NbBa3NaO6 in R-3c, no. 167 | r2SCAN | bulk modulus 92 GPa
Ir5Rh4 in I4/mmm, no. 139 | r2SCAN | mean Bader charge (Rh) 0.07 e | mean Bader charge (Ir) -0.06 e
TiBi2Tl3Te6 in C2/m, no. 12 | r2SCAN+rVV10 | energy above hull 23 meV/atom | cohesive energy 3.11 eV/atom | density 7.73 g/cm³ | formation energy with spin-orbit coupling -0.372 eV/atom
Lu5Ge3C in P6_3/mcm, no. 193 | r2SCAN | mean interband ε2 from 800 to 2500 nm 22